Calculations on the reaction Y-O-H* + Hf(NMe2)4 → Y-O-Hf(NMe2)3* + HNMe2 (next cycle's ligand exchange; following O-H* + YCp3 → O-Y(C5H5)2* + CpH and then O-Y(C5H5)2* + H2O → O-Y(C5H5)(OH)* + CpH and then O-Y(C5H5)(OH)* + H2O → O-Y(OH)2* + CpH; the grafted Y is bonded to three O and one OH of the surface) on silanol-terminated SiO2(101) in the α-cristobalite structure, α_OH = 4.9 OH/nm² (single silanols only) (1.63 nm² cell) with transition-state theory on HSE06-D3(BJ)//r2SCAN+rVV10 (remark: r2SCAN+rVV10 missed its lab check on barriers; a barrierless path may exist; a lower path may exist; a surface group had already gained or lost an atom, unlike in the equation; the reference surface relaxed to a lower form; the starting fragment isn't quite the equation's) yield a log k (base 10, s⁻¹) referenced to the adsorbed state, T = 100 °C of 10.3, a log k (base 10, s⁻¹) referenced to the adsorbed state, T = 200 °C of 10.8, a log k (base 10, s⁻¹) referenced to the adsorbed state, T = 300 °C of 11.1 and a log k (base 10, s⁻¹) referenced to the adsorbed state, T = 400 °C of 11.3.
Calculations on the reaction BCl* → B* + Cl* (decomposition of an adsorbed fragment; the group's Cl moves to a surface Si atom that is bonded to its site) bridging neighbouring atoms of two dimers in one row (Si and Si) on otherwise clean Si(001)-2×1 (2.36 nm² cell) with transition-state theory on r2SCAN+rVV10 (remark: this method missed its lab check on barriers; a state with two lone dangling bonds may have a lower, spin-polarized form; the surface rearranged as it relaxed) yield a log10 of k in 1/s for the activated step at a temperature of 400 °C of 2.5, a log10 of k in 1/s for the activated step at a temperature of 600 °C of 4.9, a log10 of k in 1/s for the activated step at a temperature of 800 °C of 6.4 and a log10 of k in 1/s for the activated step at a temperature of 1000 °C of 7.4.